Compound; System; Method; Remark; Total ionisation cross section σ_ion for 70 eV electrons [Å²]; Total ionisation cross section σ_ion for 100 eV electrons [Å²]; Total ionisation cross section σ_ion for 200 eV electrons [Å²]; Total ionisation cross section σ_ion for 500 eV electrons [Å²]; Total ionisation cross section σ_ion for 1000 eV electrons [Å²]
gaseous RhH(PF3)2; name: hydridobis(trifluorophosphine)rhodium; binary-encounter-Bethe (BEB) theory on Hartree-Fock orbitals with an ωB97M-V threshold; "not checked against measurements; Hartree-Fock's electronic state may differ from DFT's"; 14.8; 15.6; 13.9; 9.04; 5.71
gaseous SiHBr; name: bromosilylene; binary-encounter-Bethe (BEB) theory on Hartree-Fock orbitals with an ωB97M-V threshold; not checked against measurements; 8.06; 7.39; 5.39; 2.96; 1.74
gaseous CoF; name: cobalt monofluoride; binary-encounter-Bethe (BEB) theory on Hartree-Fock orbitals with an ωB97M-V threshold; "not checked against measurements; Hartree-Fock's electronic state may differ from DFT's; a ground state's spin is unsure; spin-contaminated"; 4.07; 4.18; 3.79; 2.59; 1.69
gaseous IrH(PF3)2; name: hydridobis(trifluorophosphine)iridium; binary-encounter-Bethe (BEB) theory on Hartree-Fock orbitals with an ωB97M-V threshold; "not checked against measurements; Hartree-Fock's electronic state may differ from DFT's"; 15.8; 16.3; 14.3; 9.19; 5.78